At the PBE level, ordered FeTe₀.₂₅S₁.₇₅ in R3, No. 146 shows an alloy formation enthalpy from the Pa3̄ parent compounds FeTe₂ and FeS₂ of 74.72 meV/atom.